MnCo2Sn [Fm-3m], (111) plane strained biaxially by +1.5%, remaining dimensions unchanged by HSE06 → calculated E_gap 0.00 eV